Simulation summary

## the gas-phase dissociative electron attachment e⁻ + RhH(CO)4 → Rh(CO)4 + H⁻
ωB97M-V//ωB97X-D3(BJ) results
remark: not checked against measurements
thermochemical threshold at 0 K: 2.14 eV

## gas-phase dissociative ionization e⁻ + SiCpMe2 → SiCpMe + CH3⁺ + 2 e⁻
PBE0-D3(BJ)//ωB97X-D3(BJ) results
remark: not checked against measurements
thermochemical threshold at 0 K: 12.18 eV

## electron-induced loss of a singly charged hydrogen cation from gas-phase SbH2(NCO) leaving neutral SbH(NCO) and 2 free electrons
B2GP-PLYP-D3(BJ)//ωB97X-D3(BJ) results
remark: not checked against measurements
thermochemical threshold at 0 K: 16.19 eV

## the gas-phase dissociative ionization e⁻ + SiH3O → Si(O)H2 + H⁺ + 2 e⁻, parent molecule: siloxy radical
CCSD(T)//ωB97X-D3(BJ) results
remark: not checked against measurements
thermochemical threshold at 0 K: 14.80 eV

## the gas-phase dissociative ionization e⁻ + MoO2Cl(OH) → MoO2Cl⁺ + OH + 2 e⁻
ωB97M-V//ωB97X-D3(BJ) results
remark: not checked against measurements
thermochemical threshold at 0 K: 13.93 eV

## gas-phase ion-pair formation e⁻ + GeEtCl3 → GeEtCl2⁺ + Cl⁻ + e⁻
PBE0-D3(BJ)//ωB97X-D3(BJ) results
remark: not checked against measurements
thermochemical threshold at 0 K: 7.97 eV

## electron-induced loss of a singly charged chlorine cation from gas-phase AsF2Cl leaving neutral AsF2 and 2 free electrons
PBE0-D3(BJ)//ωB97X-D3(BJ) results
remark: not checked against measurements
thermochemical threshold at 0 K: 16.45 eV

## gas-phase dissociative electron attachment e⁻ + tBuSH → StBu⁻ + H, parent molecule: tert-butanethiol
ωB97M-V//ωB97X-D3(BJ) results
remark: not checked against measurements
thermochemical threshold at 0 K: 1.69 eV

## gas-phase dissociative electron attachment e⁻ + AgCl(CNMe) → Ag(CNMe)⁻ (as loosely held pieces) + Cl, CNMe: methyl isocyanide
CCSD(T)//ωB97X-D3(BJ) results
remark: not checked against measurements
thermochemical threshold at 0 K: 3.07 eV

## the gas-phase dissociative ionization e⁻ + PH2(NCO) → PH2⁺ + NCO + 2 e⁻
ωB97M-V//ωB97X-D3(BJ) results
remark: not checked against measurements
thermochemical threshold at 0 K: 13.28 eV

## gas-phase dissociative ionization e⁻ + MoOCl(OiPr) → MoCl(OiPr)⁺ + O + 2 e⁻
B2GP-PLYP-D3(BJ)//ωB97X-D3(BJ) results
remark: not checked against measurements
thermochemical threshold at 0 K: 14.03 eV

## electron-impact fragmentation of WOS2 gas into the cation WS2⁺ and the atomic anion O⁻
ωB97M-V//ωB97X-D3(BJ) results
remark: not checked against measurements
thermochemical threshold at 0 K: 13.00 eV

## the gas-phase dissociative ionization e⁻ + CCl3Br → CCl2Br⁺ + Cl + 2 e⁻
r²SCAN-D4//ωB97X-D3(BJ) results
thermochemical threshold at 0 K: 10.66 eV

## the gas-phase dissociative ionization e⁻ + Si(CF3)2 → Si(CF3)⁺ (rearranged) + CF3 + 2 e⁻
CCSD(T)//ωB97X-D3(BJ) results
remark: not checked against measurements
thermochemical threshold at 0 K: 9.55 eV

## the gas-phase dissociative ionization e⁻ + FeCl → Fe + Cl⁺ + 2 e⁻
PBE0-D3(BJ)//ωB97X-D3(BJ) results
remark: not checked against measurements; a ground state's spin is unsure
thermochemical threshold at 0 K: 16.66 eV

## e + InCl3(THF) → InCl3⁻ + THF (dissociative attachment, gas phase), thf: tetrahydrofuran
PBE0-D3(BJ)//ωB97X-D3(BJ) results
remark: not checked against measurements
thermochemical threshold at 0 K: -1.34 eV